trigonal ordered Ga₀.₅Al₀.₅Se₀.₅S₀.₅ (P3m1) was studied in vdW-DF3-opt1, where its calculated smallest direct gap equals 1.791 eV.
A (112̄0)-oriented surface of rhombohedral FrRuF₆ (R3̄m) (4.1 Å slab) was studied in HSE, where its net magnetic moment equals 0.38 μB/atom.
Within GGA-PBEsol, a (110)-oriented surface of monoclinic Pd₂In (C2/m) (3.7 Å slab) is found to have a surface energy of 1.55 J/m2.
Within LDA, a (0001)-oriented surface of rhombohedral NbCo₂Ni (R3̄m) (18.5 Å slab) is found to have a net magnetic moment of 0.17 μB/atom.
Within HISS, rhombohedral Au₄Zn (R3̄m) is found to have a calculated band gap of 0.00 eV.
trigonal ordered LaAgSi₀.₅Sn₀.₅ (P3m1) was studied in PET-OMAD-S (machine-learned potential), where its lowest optical phonon at the zone centre (negative if imaginary) equals 71.48 cm⁻¹.
BaCaGe (Pnma) was studied in GGA-PBEsol, where its formation energy equals -0.62 eV/atom.
hexagonal ZrMo₂N₃ (P6₃/mcm) was studied in r²SCAN, where its density of states within about 0.4 eV of the Fermi level equals 0.461 states/eV per atom.
HfCr3C2N2 (P-1) was studied in HSEsol, where its density of states within about 0.4 eV of the Fermi level equals 0.210 states/eV per atom.
The (001) surface of SrNi4P2 (P42/mnm) (3.5 Å film) was studied in GGA-PBEsol, where its surface energy equals 1.35 J/m2.
The (11-20) surface of MgNi2In4 (R-3m) (10.7 Å film) was studied in HSE (remark: doubtful: it includes the strain energy of another functional's geometry), where its surface energy equals 0.89 J/m2.
Within SevenNet-0 (machine-learned potential), orthorhombic Ca₄MgTe₄S (Immm) is found to have an elastic Debye temperature of 243.0 K.
Au on the Pd site (Au_Pd) in tetragonal Co₃Pd (P4/mmm) (on 1 of 8 sublattice sites) was studied in r²SCAN, where its density of states within about 0.4 eV of the Fermi level equals 0.799 states/eV per atom, its spin polarisation near the Fermi level equals -65.52 %, its net spin moment of the cell equals 47.31 μB and its largest spin moment on one atom equals 2.005 μB.
Sn on the Al site (Sn_Al) (site 1 of 2) in trigonal ordered Sc₀.₅Al₀.₅N (P3m1) (on 1 of 8 sublattice sites) was studied in B3PW91, where its calculated widest gap near the Fermi level equals 3.842 eV and its calculated gap between filled and empty levels equals 0.000 eV.
A (110)-oriented surface of cubic Rh₂NiGe (Fm3̄m) (6.2 Å slab) was studied in HSE, where its work function equals 4.49 eV.
Pb substituting for Al in Al2AsSb (I-42d) (1 in 20) was studied in r²SCAN, where its lattice constant a equals 5.963 Å, its lattice constant c equals 11.90 Å, its mean distance from the doped site to its 4 nearest neighbours equals 2.865 Å and its change in volume per atom equals 1.877 %.
A neutral Co interstitial (Coᵢ) in rock-salt InN (Fm3̄m) (32-atom supercell) was studied in HSE (remark: doubtful: the moment doesn't fit the electron count, so bands are partly filled on this k-mesh), where its net spin moment of the cell equals 1.25 μB and its largest spin moment on one atom equals 1.421 μB.
Within GGA-PBEsol, rhombohedral Hf₄V₃Fe₃W₂ (R3̄m) is found to have a net magnetic moment of 0.20 μB/atom.
Within rVV10, As on the S site (As_S) (site 2 of 3) in monoclinic NbW₃S₃Se₅ (Pm) (on 1 of 6 sublattice sites) is found to have a substitution energy of 1.99 eV.
Within r²SCAN, a (001)-oriented surface of tetragonal Rb₂CdF₄ (I4/mmm) (6.9 Å slab) is found to have a surface energy of 0.22 J/m2.
Within r²SCAN, Hg on the In site (Hg_In) in InAs (on 1 of 16 sublattice sites) is found to have a lattice constant a of 6.105 Å, a mean distance from the doped site to its 4 nearest neighbours of 2.637 Å and a change in volume per atom of -0.144 %.
Bi substituting for Sb in La2AsSb (R-3m) (1 in 7) was studied in HSE (remark: doubtful: it includes the strain energy of another functional's geometry), where its substitution energy equals 0.46 eV.
A neutral In-on-As antisite (In_As) (site 5 of 5) in trigonal In₆NAs₅ (P3m1) (36-atom supercell, referenced to the pure elements) was studied in LDA (remark: doubtful: it includes the strain energy of another functional's geometry), where its formation energy equals 1.75 eV.
Within r²SCAN, Nb substituting for Ti in HfTiV2Ge2 (I4mm) (1 in 5) is found to have a lattice constant a of 3.654 Å, a lattice constant c of 14.18 Å, a mean distance from the doped site to its 5 nearest neighbours of 2.699 Å and a change in volume per atom of 0.119 %.
Within HISS, a sheet of monoclinic Ti₂Sn₃S₄Se₆ (Cm) (1L) (remark: doubtful) is found to have an ionization energy of 6.64 eV.
monoclinic LaZnC (C2/m) was studied in HSE, where its density of states within about 0.4 eV of the Fermi level equals 0.568 states/eV per atom.
Within PET-MAD-S 1.6+D3(BJ) (machine-learned potential), triclinic Y₆C₃Br₄Cl₂ (P1̄) is found to have a formation energy of -1.77 eV/atom.
Within PET-OMAD-S (machine-learned potential), hexagonal Ti₄Cu₃ (P6/mmm) is found to have an elastic constant C44 of 49.39 GPa, a highest zone-centre vibration of the computed cell of 304.8 cm⁻¹, a Poisson's ratio (Hill average) of 0.307, a longitudinal speed of sound in a polycrystal of 5.496 km/s, a transverse speed of sound in a polycrystal of 2.902 km/s and an elastic Debye temperature of 400.6 K.
A neutral In-on-Sn antisite (In_Sn) (4-fold site) in tetragonal La₂Rh₄InSn₃ (P4̄m2) (30-atom supercell, referenced to the pure elements) was studied in r2SCAN+SOC (remark: doubtful: it includes the strain energy of another functional's geometry), where its formation energy equals 0.32 eV.
A neutral vacancy on the N sublattice (V_N) in orthorhombic LaHfNO₂ (I2₁2₁2₁) (30-atom supercell) was studied in r²SCAN, where its net spin moment of the cell equals 1 μB and its largest spin moment on one atom equals 0.096 μB.
A (001)-oriented surface of tetragonal Nb₄O₅ (P4₂/nmc) (7.2 Å slab) was studied in BLYP, where its density of states within about 0.2 eV of the Fermi level equals 0.279 states/eV per atom.
tetragonal Rb₂NaMnF₆ (I4/mmm) was studied in LDA, where its calculated widest gap near the Fermi level equals 1.296 eV and its calculated gap between filled and empty levels equals 0.371 eV.